With rev-vdW-DF2, we obtain for a neutral vacant hafnium site in ordered Hf0.5Zr0.5Se1.5Te0.5 (P3m1, #156) (24 atoms per supercell) a density of states within about 0.4 eV of the Fermi level of 0.323 states/eV per atom.

With PBE, we obtain for Al3CuNi2 (Cmmm, #65) a density of states within about 0.4 eV of the Fermi level of 0.300 states/eV per atom.

With r²SCAN, we obtain for a two-dimensional (2D) nanosheet of Ni3FeS4 (remark: doubtful) a magnetic moment of 0.01 μB/atom.

With BLYP, we obtain for a neutral Pt vacancy in NiAs-type PtSn (P63/mmc) (32-atom cell, Sn-rich) (remark: doubtful: it includes the strain energy of another functional's geometry) a formation energy of -0.22 eV.

Calculations on a neutral molybdenum antisite on the sulfur site (site 1 of 6) in ordered MoS1.5Te0.5 (P3m1, #156) (36 atoms per supercell) with rev-vdW-DF2 (remark: doubtful: the moment doesn't fit the electron count, so bands are partly filled on this k-mesh) yield a computed gap between filled and empty levels of 0.000 eV.

Calculations on a substitutional zirconium impurity at the lanthanum site in Al4YLa (F-43m, #216) (on 1 of 4 sublattice sites) with PBE yield a lattice constant a of 7.941 Å, a mean distance from the doped site to its 16 nearest neighbours of 3.272 Å and a change in volume per atom of -2.988 %.

Calculations on FeAs4 (C2/c, #15) with PET-OMat-S (machine-learned potential) yield a volume of 18.5 Å³/atom.

With PBEsol, we obtain for CdLi3(1 1 0) surface (Fm-3m, #225) (9.3 Å slab) a surface energy of 0.66 J/m2.

With HSE06@PBE, we obtain for a thin (110)-oriented layer of Si2N2O (≈14 Å thick, N → As substitution at the outermost N sites) an ionization potential of 5.96 eV.

With PBEsol, we obtain for the (100) surface of TiSe (Pnma) (9.6 Å film) a mean distance to the nearest neighbour of 2.488 Å, a distance between the film's outermost nuclei of 9.809 Å and a shortest distance between two atoms of 2.451 Å.

With PBE+D3(BJ), we obtain for a substitutional oxygen impurity at the nitrogen site (site 4 of 4) in AlGa2N2P (P3m1, #156) (on 1 of 12 sublattice sites) (remark: doubtful: it includes the strain energy of another functional's geometry) a substitution energy of -0.82 eV.

With r²SCAN, we obtain for a substitutional mercury impurity at the aluminum site in ordered In0.25Ga0.25Al0.5N (P-42m, #111) (on 1 of 8 sublattice sites) a lattice constant a of 4.627 Å, a lattice constant c of 4.559 Å, a mean distance from the doped site to its 4 nearest neighbours of 2.258 Å and a change in volume per atom of 3.079 %.